Calculated properties

Q: What does DFT-r2SCAN give for La2NiGa7 intermetallic (I4_1md)?
A: The 400–700 nm absorption cross section per volume of a sphere in water in the small-particle limit is 12 μm²/μm³ and the 700–1350 nm absorption cross section per volume of a sphere in water in the small-particle limit is 4.6 μm²/μm³.

Task: estimate the DFT-r2SCAN result for SrCa2SiO (P4/mmm).
Answer: 400–700 nm absorption cross section per volume of a sphere in water in the small-particle limit 12 μm²/μm³ and 700–1350 nm absorption cross section per volume of a sphere in water in the small-particle limit 4.3 μm²/μm³

Task: estimate the DFT-r2SCAN result for ZrSbH (P-6m2).
Answer: 400–700 nm absorption cross section per volume of a sphere in water in the small-particle limit 12 μm²/μm³ and 700–1350 nm absorption cross section per volume of a sphere in water in the small-particle limit 2.0 μm²/μm³

Q: What does DFT-r2SCAN give for MgIr3 (Cmmm)?
A: The 400–700 nm absorption cross section per volume of a sphere in water in the small-particle limit is 12 μm²/μm³ and the 700–1350 nm absorption cross section per volume of a sphere in water in the small-particle limit is 2.5 μm²/μm³.

Q: What does DFT-r2SCAN give for VCoAl2 intermetallic (P4/mmm)?
A: The 400–700 nm absorption cross section per volume of a sphere in water in the small-particle limit is 17 μm²/μm³ and the 700–1350 nm absorption cross section per volume of a sphere in water in the small-particle limit is 5.5 μm²/μm³.

Task: estimate the DFT-r2SCAN result for Cu2AsS4 (I-42m).
Answer: 400–700 nm absorption cross section per volume of a sphere in water in the small-particle limit 8.8 μm²/μm³ and 700–1350 nm absorption cross section per volume of a sphere in water in the small-particle limit 11 μm²/μm³

Q: What does DFT-r2SCAN give for Heusler Ni2MnGe (Fm-3m)?
A: The 400–700 nm absorption cross section per volume of a sphere in water in the small-particle limit is 16 μm²/μm³ and the 700–1350 nm absorption cross section per volume of a sphere in water in the small-particle limit is 10 μm²/μm³.

Q: What does DFT-r2SCAN give for PtAu8 intermetallic (I4/mmm)?
A: The 400–700 nm absorption cross section per volume of a sphere in water in the small-particle limit is 25 μm²/μm³ and the 700–1350 nm absorption cross section per volume of a sphere in water in the small-particle limit is 3.8 μm²/μm³.

Q: What does DFT-r2SCAN give for Y5Ir4In intermetallic (P4/mmm)?
A: The 400–700 nm absorption cross section per volume of a sphere in water in the small-particle limit is 22 μm²/μm³ and the 700–1350 nm absorption cross section per volume of a sphere in water in the small-particle limit is 5.3 μm²/μm³.

Q: What does DFT-r2SCAN give for TiP2 (titanium phosphide) (Pnma)?
A: The 400–700 nm absorption cross section per volume of a sphere in water in the small-particle limit is 7.1 μm²/μm³ and the 700–1350 nm absorption cross section per volume of a sphere in water in the small-particle limit is 3.3 μm²/μm³.

Q: What does DFT-r2SCAN give for KOs2O6 (Fd-3m)?
A: The 400–700 nm absorption cross section per volume of a sphere in water in the small-particle limit is 30 μm²/μm³ and the 700–1350 nm absorption cross section per volume of a sphere in water in the small-particle limit is 9.0 μm²/μm³.

Q: What does DFT-r2SCAN give for SrIr2PdGa4 intermetallic (R-3m)?
A: The 400–700 nm absorption cross section per volume of a sphere in water in the small-particle limit is 22 μm²/μm³ and the 700–1350 nm absorption cross section per volume of a sphere in water in the small-particle limit is 4.9 μm²/μm³.